Calculated properties

With r2SCAN with spin-orbit coupling in second variation, we obtain for TaFe (R-3m) an orbital moment m$_{L}$ of the most magnetic atom calculated with r²SCAN of 0.035 Bohr magnetons. Calculations on ilmenite-type ZnGeO$_{3}$ with r2SCAN yield an ion-clamped dielectric constant (r²SCAN) of 4.01. Calculations on the (010) Ru$_{2}$Si surface (Pnma, No. 62) with r2SCAN yield a surface energy per unit area of 2.39 J/m². Calculations on Y2CoC (Immm) with r2SCAN yield a density of 5.04 g/cm3, an energy relative to the most stable decomposition products of 41 meV/atom, an energy of cohesion of 5.44 eV per atom and a Fermi-level density of states of 0.60 per eV per atom. Calculations on K5SnAs3 (P21/c) with G0W0 from r2SCAN (with r2SCAN's spin-orbit coupling added) yield a minimum vertical band gap from one-shot GW with spin-orbit coupling of 1.59 eV and a calculated G₀W₀+SOC gap difference E$_{g}$(direct) − E$_{g}$(fundamental) of 0.00 eV. Calculations on SrAlSi$_{5}$O$_{2}$N$_{7}$ (P1, No. 1) with r2SCAN yield a bulk elastic modulus of 152 GPa. Calculations on CrMoF$_{6}$ (R-3, No. 148) with derived from the RPA on the spins' coupling (on r2SCAN+U's orbitals) yield an E$_{FM}$ − E$_{AFM}$ for the lowest antiparallel configuration (RPA) of 15 meV per magnetic atom. Calculations on Ir$_{4}$Si$_{5}$ (P2$_{1}$/m, No. 11) with r2SCAN yield a bulk elastic modulus of 218 GPa. With PBEsol+DMFT at 600 K, we obtain for Cs2V3O8 (P4bm) a smaller of the magnetic-ion shares of the valence and conduction band edge states in DMFT, taken as 0 when no gap exists or a wide band sets it of 17 %. Calculations on IrGe (Pnma, No. 62) with r2SCAN yield a G-modulus of 68 GPa and a Young's modulus E of 182 GPa. Calculations on MgAl$_{10}$O$_{16}$ (R3m, No. 160) with r2SCAN yield a G-modulus of 113 GPa and a Young's modulus E of 287 GPa. With r2SCAN+rVV10, we obtain for SbHPOCl3F6 (Pnma) a density of 2.85 g/cm3, an energy relative to the most stable decomposition products of 100 meV/atom and an energy of cohesion of 3.53 eV per atom. Calculations on Ni$_{2}$SnGe (Pbcm, No. 57) with r2SCAN yield a cell volume per atom of 15.2 Å3/atom. Calculations on La4Ru (I41/amd) with r2SCAN yield a magnetic moment of 0.00 μB/atom. With the RPA on the spins' coupling (on r2SCAN+U's orbitals), we obtain for K2MnO3 (Cmcm) a RPA energy difference ΔE = E(AFM) − E(FM) of -27 meV per magnetic atom. With the RPA on formation and cohesion (on r2SCAN's orbitals), we obtain for Zr$_{3}$Co$_{2}$Zn (P4/mmm, No. 123) (remark: from hcp Zr and ferromagnetic hcp Co) a RPA formation energy of -0.22 eV per atom.